First-principles data

Formula & Symmetry & Case & Functional & Result \\
\hline
cubic ordered Ta$_{0.5}$Nb$_{0.5}$V$_2$ & F$\bar{4}$3m & at the lattice parameters of ZrNbV$_4$ & r²SCAN & lowest ω$_{opt}$(Γ) (< 0 if imaginary) 136.8 cm-1 \\
rhombohedral perovskite LaCuO$_3$ & - & (10$\bar{1}$0) biaxial strain, ε = -1% & PET-OMAD-S (machine-learned potential) & lowest ω$_{opt}$(Γ) (< 0 if imaginary) 69.20 cm-1 \\
tetragonal Ta$_5$Mo$_2$ & I4/mmm & - & HSE & lowest ω$_{opt}$(Γ) (< 0 if imaginary) 17.57 cm-1 \\
rhombohedral Ag$_4$SrSb$_2$ & R$\bar{3}$m & at the lattice parameters of Ag$_4$SrAs$_2$ & GGA-PBEsol & lowest ω$_{opt}$(Γ) (< 0 if imaginary) 63.75 cm-1 \\
tetragonal TiW$_2$Al$_2$ & P4/mbm & - & MACE-MPA-0 (machine-learned potential) & lowest ω$_{opt}$(Γ) (< 0 if imaginary) 76.54 cm-1 \\
BiSeBr & P21/m & +2.25% shear strain between [010] and [100] & rVV10 & lowest ω$_{opt}$(Γ) (< 0 if imaginary) 26.95 cm-1 \\
orthorhombic HfRhPdAg & Pmmm & - & r²SCAN & lowest ω$_{opt}$(Γ) (< 0 if imaginary) 102.5 cm-1 \\
monoclinic Lu$_2$NbBiO$_8$ & C2 & - & SevenNet-0 (machine-learned potential) & lowest ω$_{opt}$(Γ) (< 0 if imaginary) 78.53 cm-1 \\
rhombohedral In$_3$Ga$_2$N$_4$As & R3m & uniaxial strain ∥ [0001]: +2.25% & GGA-PBEsol & lowest ω$_{opt}$(Γ) (< 0 if imaginary) 43.15 cm-1 \\
tetragonal Rh$_2$CuAl & I4/mmm & at the lattice parameters of Pt$_2$CuAl & r²SCAN & lowest ω$_{opt}$(Γ) (< 0 if imaginary) 113.0 cm-1 \\
pyrochlore Lu$_2$Ti$_2$O$_7$ & Fd$\bar{3}$m & uniaxial strain ∥ [001]: +1% & r²SCAN & lowest ω$_{opt}$(Γ) (< 0 if imaginary) -25.03 cm-1; mean electronic dielectric constant ε$_∞$ 5.477; direction-averaged n(0) 2.340; n$_e$ − n$_o$ 0.011 \\
tetragonal LaFe$_2$Ge$_2$ & I4/mmm & - & HSE & lowest ω$_{opt}$(Γ) (< 0 if imaginary) 103.9 cm-1 \\
tetragonal Hf$_3$Ag & P4/mmm & - & GGA-PBEsol & lowest ω$_{opt}$(Γ) (< 0 if imaginary) 88.43 cm-1; ab-plane electron-phonon resistivity at 300 K 32.59 micro-ohm cm; phonon-limited electrical resistivity ρ$_c$ at 300 K 54.49 micro-ohm cm; electron-phonon coupling strength λ 0.387; mean free path of electrons at 300 K 5.026 nm \\
HfSiCSn & R3m & on the lattice of GeSiCSn & r²SCAN & lowest ω$_{opt}$(Γ) (< 0 if imaginary) -170.8 cm-1 \\
tetragonal Rh$_2$PdAuNi$_4$Ge$_4$ & I4mm & (001)-plane biaxial strain: +1.6%, cell clamped out of plane & r²SCAN & lowest ω$_{opt}$(Γ) (< 0 if imaginary) 58.11 cm-1 \\
Na2PtSe2 & Cmc21 & +1.2% uniaxial strain along [010] & GGA-PBEsol & lowest ω$_{opt}$(Γ) (< 0 if imaginary) 20.86 cm-1 \\